Crystal; Symmetry; System; Theory; Remark; Formation energy [eV]
rhombohedral AlTi2C; No. 166; neutral Al on the Ti site, 28-atom host supercell, chemical potentials taken from the elemental phases; GGA-PBEsol; -; 1.69
monoclinic Y6P5As; No. 12; neutral Ar interstitial, 36-atom host supercell, chemical potentials taken from the elemental phases; HSE; doubtful: it includes the strain energy of another functional's geometry; 6.70
tetragonal Mn2ZrB2; No. 139; neutral B interstitial, 25-atom host supercell, chemical potentials taken from the elemental phases; PET-OMat-S (machine-learned potential); -; 1.50
tetragonal CoCr2B2; No. 127; neutral missing B atom, 40-atom host supercell, chemical potentials taken from the elemental phases; GGA-PBEsol; -; 2.32
orthorhombic Sn4AgRu; No. 69; neutral Ru interstitial, 24-atom host supercell, chemical potentials taken from the elemental phases; PET-OMAD-S (machine-learned potential); -; 0.85
tetragonal Al2AsBi; No. 122; neutral missing Al atom, 32-atom host supercell, chemical potentials taken from the elemental phases; GGA-PBEsol; -; 2.25
hexagonal ZnNi6Mn; No. 187; neutral Zn on the Ni site (site 1 of 2), 24-atom host supercell, chemical potentials taken from the elemental phases; GGA-PBEsol; -; -0.25
Ba3Ti2SnO9; Cmm2; neutral O interstitial, 30-atom cell, from the pure elements; HSE; doubtful: it includes the strain energy of another functional's geometry; 1.76
tetragonal ordered Zr0.5Ti0.5CuSi2; No. 99; neutral missing Zr atom, 32-atom host supercell, chemical potentials taken from the elemental phases; GGA-PBEsol; -; 4.56
rhombohedral ZnCd2S2Se; No. 146; neutral missing Zn atom (next to 4 S), 48-atom host supercell, chemical potentials taken from the elemental phases; MACE-MPA-0 (machine-learned potential); -; 2.25
orthorhombic Cu2SiSe3; No. 44; neutral Ar interstitial, 30-atom host supercell, chemical potentials taken from the elemental phases; GGA-PBEsol; -; 3.77
cubic Al3Co2Si; No. 227; neutral C interstitial, 24-atom host supercell, chemical potentials taken from the elemental phases; AM05; doubtful: it includes the strain energy of another functional's geometry; 2.62
orthorhombic Zn6Cu5Pd; No. 65; neutral C interstitial, 36-atom host supercell, chemical potentials taken from the elemental phases; HSE; doubtful: it includes the strain energy of another functional's geometry; 3.37
tetragonal Cr5V3; No. 123; neutral missing Cr atom (next to 8 V), 32-atom host supercell, Cr-rich regime; MS-PBEl; doubtful: it includes the strain energy of another functional's geometry; 2.78
Ga3Al3N4As2; P3m1; neutral As vacancy (next to 3 Al and 1 Ga), 36-atom cell, from the pure elements; r²SCAN; -; -0.60
BiSbTe2Se; -; neutral Se-on-Sb antisite (next to 1 Se and 5 Te) in a sheet, 20-atom cell, from the pure elements; PBEsol+D3(BJ); doubtful: it includes the strain energy of another functional's geometry; 1.39
monoclinic Cd2MgTe3; No. 4; neutral missing Cd atom (site 1 of 2), 24-atom host supercell, chemical potentials taken from the elemental phases; GGA-PBEsol; doubtful; 2.76
monoclinic Cu2GeSTe2; No. 8; neutral missing Ge atom, 30-atom host supercell, chemical potentials taken from the elemental phases; PET-OMat-S (machine-learned potential); -; 0.96
CaZnGa3; I-4m2; neutral Ca-on-Zn antisite, 25-atom cell, from the pure elements; BEEF-vdW; doubtful: it includes the strain energy of another functional's geometry; 1.23
trigonal Fe2Cu2Sr3As4; No. 164; neutral Fe on the Cu site, 33-atom host supercell, chemical potentials taken from the elemental phases; HSE; doubtful: it includes the strain energy of another functional's geometry; 0.54
tetragonal AlNiRh2; No. 123; neutral N interstitial, 32-atom host supercell, chemical potentials taken from the elemental phases; r²SCAN; -; 1.46
rhombohedral ZrTiCN; No. 160; neutral missing C atom, 28-atom host supercell, chemical potentials taken from the elemental phases; MACE-MPA-0 (machine-learned potential); -; 1.37
rhombohedral SnCdPb2Te4; No. 160; neutral missing Pb atom (site 1 of 2), 32-atom host supercell, chemical potentials taken from the elemental phases; PET-MAD-S 1.6 (machine-learned potential); -; 1.18
WGeSi; I4mm; neutral W vacancy (next to 5 Ge and 5 Si), 36-atom cell, from the pure elements; r²SCAN; -; 2.73